First-principles data

orthorhombic GST-124 (GeSb2Te4) (space group Pbam), conduction-band electrons; r2SCAN + SOC (remark: The undoped crystal's own electrons and holes change the coefficient by 10 μV/K or more up to 10¹⁸ per cm³ at 300 K, up to 10¹⁹ at 600 K and up to 10²⁰ at 900 K, and the second set's often at heavier doping and lower temperature too. Those values hang on the gap, and on giving electrons and holes the same relaxation time. r2SCAN usually makes a gap too narrow. HSE06 gives these bands a gap of 0.38 eV); Seebeck coefficient at 900 K (doping 1e+18 per cm³) -26 μV/K; Seebeck coefficient at 900 K (doping 1e+19 per cm³) -47 μV/K; Seebeck coefficient at 900 K (doping 1e+20 per cm³) -160 μV/K; Seebeck coefficient at 900 K (doping 1e+21 per cm³) -94 μV/K
tetragonal TiCu4S4 (space group I-42m), conduction-band electrons; r2SCAN + SOC; Seebeck coefficient at 900 K (doping 1e+18 per cm³) -772 μV/K; Seebeck coefficient at 900 K (doping 1e+19 per cm³) -578 μV/K; Seebeck coefficient at 900 K (doping 1e+20 per cm³) -381 μV/K; Seebeck coefficient at 900 K (doping 1e+21 per cm³) -196 μV/K
MgSiF6 (space group R-3), holes; r2SCAN + SOC (remark: The holes are so heavy that they may hop rather than move in bands, which the calculation assumes); Seebeck coefficient at 900 K (doping 1e+18 per cm³) 935 μV/K; Seebeck coefficient at 900 K (doping 1e+19 per cm³) 737 μV/K; Seebeck coefficient at 900 K (doping 1e+20 per cm³) 538 μV/K; Seebeck coefficient at 900 K (doping 1e+21 per cm³) 339 μV/K
trigonal Ca2BaTe3 (space group P-3m1), conduction-band electrons; r2SCAN + SOC; Seebeck coefficient at 900 K (doping 1e+18 per cm³) -631 μV/K; Seebeck coefficient at 900 K (doping 1e+19 per cm³) -434 μV/K; Seebeck coefficient at 900 K (doping 1e+20 per cm³) -241 μV/K; Seebeck coefficient at 900 K (doping 1e+21 per cm³) -80 μV/K
tetragonal In2Sr3O6 (space group I4/mmm), conduction-band electrons; HSE06 + SOC; Seebeck coefficient at 900 K (doping 1e+18 per cm³) -518 μV/K; Seebeck coefficient at 900 K (doping 1e+19 per cm³) -322 μV/K; Seebeck coefficient at 900 K (doping 1e+20 per cm³) -145 μV/K
monoclinic BiYO3 (space group C2/m), conduction-band electrons; r2SCAN + SOC; Seebeck coefficient at 900 K (doping 1e+18 per cm³) -696 μV/K; Seebeck coefficient at 900 K (doping 1e+19 per cm³) -498 μV/K; Seebeck coefficient at 900 K (doping 1e+20 per cm³) -303 μV/K; Seebeck coefficient at 900 K (doping 1e+21 per cm³) -132 μV/K
tetragonal In2CuAsS2 (space group I-4m2), holes; r2SCAN + SOC (remark: The undoped crystal's own electrons and holes change the coefficient by 10 μV/K or more up to 10¹⁹ per cm³ at 300 K, up to 10²⁰ at 600 K and up to 10²⁰ at 900 K, and the second set's often at heavier doping and lower temperature too. Those values, of which some even have their sign reversed, hang on the overlap, and on giving electrons and holes the same relaxation time. r2SCAN can close a real gap. HSE06 gives these bands a gap of 0.63 eV); Seebeck coefficient at 900 K (doping 1e+18 per cm³) -54 μV/K; Seebeck coefficient at 900 K (doping 1e+19 per cm³) -39 μV/K; Seebeck coefficient at 900 K (doping 1e+20 per cm³) 121 μV/K; Seebeck coefficient at 900 K (doping 1e+21 per cm³) 165 μV/K
monoclinic CdCu2SiSeS3 (space group Cm), conduction-band electrons; r2SCAN + SOC; Seebeck coefficient at 900 K (doping 1e+18 per cm³) -438 μV/K; Seebeck coefficient at 900 K (doping 1e+19 per cm³) -248 μV/K; Seebeck coefficient at 900 K (doping 1e+20 per cm³) -104 μV/K